Q: What does r²SCAN with HSE06's shift give for amorphous Sb24Ge8S68 (remark: a learned potential made the glass; this method failed a lab check: Tauc gap, between like materials)?
A: The computed Tauc gap energy ET is 2.025 eV.